α-cristobalite SiO$_2$(101) with a single-silanol density of 4.9 nm⁻², band of the Hf-O stretch of OH bonded to Hf (mixed with the antisymmetric Hf-O stretch of O bonded to two Hf; one mode per cell) at the reacting site after the step Hf-O-H* + HfCl4 → Hf-O-HfCl3* + HCl (earlier: HfCl4 binds at O-H and loses Cl as HCl, then H2O replaces the grafted group's Cl with OH, releasing HCl (three times)), 1.6 nm² cell by PBEsol (remark: such values missed their lab check in r2SCAN+rVV10; the product may have lower forms; less sure, as it couples to atoms that were held) → harmonic vibrational wavenumber ν̃ 634 cm⁻¹